Computed values

At the DFT (PBEsol) level, hexagonal Mg2Bi [P6/mmm] shows a mean Fermi velocity of 9.372 10⁵ m/s. At the vdW-DF-C09 level, BiSe [Fm-3m] (remark: doubtful) shows a mean Fermi velocity of 9.655 10⁵ m/s. At the DFT (PBE) level, rhombohedral ordered Sn0.5Ge0.5 [R-3m] (remark: doubtful) shows a mean Fermi velocity of 7.060 10⁵ m/s. According to DFT (PBE), rhombohedral NiCoO2 [R-3m] (on the lattice of PtCoO2) has a mean Fermi velocity of 1.843 10⁵ m/s and a largest spin moment on one atom of 0.000 μB. According to DFT (PBE), CuAu-type LiBi (at 2 GPa) has a mean Fermi velocity of 14.42 10⁵ m/s. According to DFT (PBEsol), hexagonal BaPtSb [P-6m2] (remark: doubtful) has a mean Fermi velocity of 4.398 10⁵ m/s. According to LAK, Ag3In [Cmmm] (remark: doubtful) has a mean Fermi velocity of 11.94 10⁵ m/s. At the DFT (LDA) level, La2ScV [Pmm2] (remark: doubtful) shows a mean Fermi velocity of 1.930 10⁵ m/s. At the DFT (PBE) level, orthorhombic Ta2CoAl [Pmmm] (remark: doubtful) shows a mean Fermi velocity of 3.081 10⁵ m/s. According to DFT (PBEsol), D03 Fe3Ni (at 3 GPa) has a mean Fermi velocity of 1.992 10⁵ m/s, a spin polarisation near the Fermi level of -61.64 % and a largest spin moment on one atom of 2.612 μB. At the DFT (PBE) level, cubic Ag (metallic silver) [Im-3m] shows a mean Fermi velocity of 13.61 10⁵ m/s, an elastic constant C11 of 81.37 GPa, an elastic constant C12 of 88.89 GPa and an elastic constant C44 of 54.59 GPa. At the TPSS level, tetragonal LuAu2 [I4/mmm] (remark: doubtful) shows a mean Fermi velocity of 7.306 10⁵ m/s. At the DFT (LDA) level, WC-type vanadium(III) nitride shows a mean Fermi velocity of 2.575 10⁵ m/s. According to DFT (PBE), cubic Ni3Fe [Fm-3m] has a mean Fermi velocity of 2.473 10⁵ m/s, a largest spin moment on one atom of 2.879 μB and an energy relative to the R-3m structure of 33.38 meV/atom. When Fe0.25Ni0.75 (Pm-3m) is measured, the ordered moment is 3.1 μB (single crystal, for Fe, 300 K, atomically ordered, neutron scattering). According to DFT (PBE), cubic AuHg3 [Pm-3m] (remark: doubtful) has a mean Fermi velocity of 9.699 10⁵ m/s. According to DFT (LDA), tetragonal GaSb (gallium(III) antimonide) [P4/mmm] (remark: doubtful) has a mean Fermi velocity of 10.69 10⁵ m/s. At the PW91 level, hexagonal ZrN (zirconium(III) nitride) [P-6m2] (remark: doubtful) shows a mean Fermi velocity of 3.079 10⁵ m/s. According to DFT (PBE), Zr3Sc [Pm-3m] has a mean Fermi velocity of 3.210 10⁵ m/s, a shear modulus (Hill average) of 35.26 GPa, a Young's modulus (Hill average) of 92.40 GPa, an elastic constant C11 of 111.7 GPa, an elastic constant C12 of 65.89 GPa and an elastic constant C44 of 47.08 GPa. At the DFT (PBEsol) level, HfZrN2 [P-6m2] (remark: doubtful) shows a mean Fermi velocity of 5.837 10⁵ m/s. At the DFT (PBEsol) level, tetragonal Ga2NSb [P-4m2] shows a mean Fermi velocity of 6.413 10⁵ m/s. According to DFT (LDA), orthorhombic VTaSi2 [Cmmm] has a mean Fermi velocity of 5.114 10⁵ m/s. According to DFT (r2SCAN), cubic PdCd3 [Pm-3m] (on the lattice of PdAu3) has a mean Fermi velocity of 12.59 10⁵ m/s. At the LAK level, ZrTiSi2 [Cmmm] (remark: doubtful) shows a mean Fermi velocity of 3.898 10⁵ m/s. At the DFT (PBE) level, hexagonal ordered Hf0.5Ti0.5N [P-6m2] (remark: doubtful) shows a mean Fermi velocity of 4.011 10⁵ m/s.